Computed values

Compound & Space group & Method & Remark & Result \\
\hline
CoRh3S8 & R-3m & rVV10 & without LO-TO splitting & highest Γ-point phonon frequency 319 cm^-1 \\
AuTi$_{3}$N & No. 221 & PET-OMat-S (machine-learned potential) & - & lowest Γ-point phonon frequency excluding acoustic modes (imaginary reported as negative) 124.9 cm^-1 \\
NbTa$_{5}$Si$_{4}$ & No. 83 & DFT (r2SCAN) & - & ΔE$_{f}$ -0.61 eV/atom \\
MoWGe$_{4}$ & No. 65 & PBEsol+DMFT & - & largest long-lived d-shell local moment in the paramagnetic state 0.046 μ_B; largest unscreened (instantaneous) d-shell local moment 1.708 μ_B; quasiparticle mass enhancement factor m*/m$_{b}$ 1.040 \\
Sn$_{2}$Nb$_{3}$Hf & No. 38 & PET-OMat-S (machine-learned potential) & - & ΔE$_{f}$ -0.18 eV/atom \\
Zr$_{3}$N & No. 167 & DFT (r2SCAN) & - & ρ$_{ab}$ (phonon-limited, 300 K) 82.01 μΩ cm; ρ$_{c}$ (phonon-limited, 300 K) 49.54 μΩ cm; electron-phonon coupling constant λ 0.568; conduction-electron mean free path at 300 K 2.571 nm \\
TiMgF$_{6}$ & No. 225 & DFT (r2SCAN) & without LO-TO splitting & highest Γ-point phonon frequency 681 cm^-1 \\
Ca2Rh3Co & R-3m & PET-OMat-S (machine-learned potential) & - & volume 17.4 Å³/atom \\
ZrHf$_{2}$N & No. 65 & DFT (r2SCAN) & - & volume 17.6 Å³/atom \\
Mg$_{4}$SiGeO$_{8}$ & No. 82 & AM05 & - & average electronic part of the relative permittivity 2.855; static refractive index n(0) averaged over directions 1.690; signed birefringence (n$_{ε}$ − n$_{ω}$) -0.007 \\
Sn$_{2}$CdPbSe$_{4}$ & No. 12 & DFT (r2SCAN) & - & electron effective mass m* 0.18 m_0 \\
Al$_{2}$RhCu & No. 123 & PET-OMat-S (machine-learned potential) & - & volume 13.4 Å³/atom \\
Al$_{2}$Ti$_{2}$CN & No. 44 & MACE-MPA-0 (machine-learned potential) & - & ΔE$_{f}$ -0.60 eV/atom \\
Cu3Cd & Pm-3m & MACE-MPA-0 (machine-learned potential) & - & ΔE$_{f}$ 0.07 eV/atom \\
AlGeTe$_{3}$ & No. 162 & r2SCAN+rVV10 & doubtful & electron effective mass m* 0.40 m_0 \\
Al$_{3}$Ga$_{2}$In$_{2}$As$_{7}$ & No. 160 & PET-OMat-S (machine-learned potential) & without LO-TO splitting & highest Γ-point phonon frequency 361 cm^-1 \\